DFT results

Formula, Space group, Method, Result
GdAlTeO6, P-31c, r²SCAN, E_f -2.56 eV atom⁻¹
Nb4V2B6C3, C2/m, r²SCAN, magnetization M 0.00 μB/atom